First-principles data

Compound	Case	Method	Remark	Result
bare TiN(100) surface	reaction [C4H9S]* + Mo(NMe2)4 → NMe2* + [C4H9S]Mo(NMe2)3 (Mo(NMe2)4 = tetrakis(dimethylamido)molybdenum) at a full inhibitor layer of butanethiol (bound by BuSH → C4H9S* + ½ H2; 5.6 per nm²), less one molecule per cell,, supercell area 1.78 nm², p_gas = 10 Pa	transition-state theory on rev-vdW-DF2//r2SCAN+rVV10	not checked against measurements; from a constrained structure, not a true saddle; its electronic state is in doubt; the final products' energy is unknown; the reference layer relaxed to a lower form; with estimated vibrations	log10 of the net rate per site in s⁻¹, ignoring competing reactions (150 °C) -48.6; log10 of the net rate per site in s⁻¹, ignoring competing reactions (250 °C) -40.6; log10 of the net rate per site in s⁻¹, ignoring competing reactions (350 °C) -35.2
OH-terminated amorphous SiO₂ (4.1 OH nm⁻²)	reaction O-H* + MoF6 → O-MoF5* + HF at a full inhibitor layer of acetic acid (bound by AcOH + OH* → C2H3O2* + H2O; 3.4 per nm²), less one molecule per cell,, supercell area 1.45 nm², p_gas = 10 Pa	transition-state theory on rev-vdW-DF2//r2SCAN+rVV10	not checked against measurements; one patch of a glass that a learned potential made; the slab has a lower form; with estimated vibrations	log10 of the net rate per site in s⁻¹, ignoring competing reactions (250 °C) -6.0; log10 of the net rate per site in s⁻¹, ignoring competing reactions (400 °C) -4.6; log10 of the net rate per site in s⁻¹, ignoring competing reactions (550 °C) -3.7